DFT results

H6O2ICl (R3m), biaxially strained by -3% in the (0001) plane
functional: r2SCAN+D3(BJ)
remark: without LO-TO splitting
highest zone-center phonon: 3032 cm⁻¹